Calculated properties

Compound; Functional; Remark; Result
the reaction Ti(N(CH3)2)2Cl2* + Al(CH3)2* → Ti(N(CH3)2)2Cl* + Al(CH3)2Cl* on Al-terminated γ-TiAl(110); rev-vdW-DF2; -; "titanium-chlorine distance in the activated complex (bond being broken) 3.04 Å; forming Cl-Al bond distance at the TS 2.57 Å; magnitude of the TS imaginary frequency with the slab atoms held fixed 66 1/cm; Bader charge on the adsorbate in the transition state (net) -2.21 e; ZPVE correction to the forward barrier height 0.00 eV"
cleavage of chlorine from surface-bound Ti(CH₃)Cl, with Ti(CH₃) and Cl both staying adsorbed, on Al₃Ti(110) terminated by aluminum; rev-vdW-DF2; the program warned about an electronic state; "titanium-chlorine distance in the activated complex (bond being broken) 3.29 Å; magnitude of the TS imaginary frequency with the slab atoms held fixed 68 1/cm; Bader charge on the adsorbate in the transition state (net) -0.66 e; ZPVE correction to the forward barrier height -0.02 eV"
dissociation of adsorbed Ti(CH₃)Cl₃ into Ti(CH₃)Cl₂* and Cl* on Si-terminated C54 TiSi₂(111); rev-vdW-DF2; -; "titanium-chlorine distance in the activated complex (bond being broken) 3.34 Å; magnitude of the TS imaginary frequency with the slab atoms held fixed 71 1/cm; Bader charge on the adsorbate in the transition state (net) -0.78 e; ZPVE correction to the forward barrier height -0.03 eV"
surface reaction TiCl* → Ti* + Cl* on the N/Ti-terminated TiN(100) surface; rev-vdW-DF2; -; "titanium-chlorine distance in the activated complex (bond being broken) 3.52 Å; magnitude of the TS imaginary frequency with the slab atoms held fixed 78 1/cm; Bader charge on the adsorbate in the transition state (net) -0.12 e; ZPVE correction to the forward barrier height -0.01 eV"